DFT results

compound; symmetry; functional; mean distance between the arsenic site and the 5 closest atoms [Å]
As2Sb2SeTe5; Cm; PBE+D3(BJ); 2.881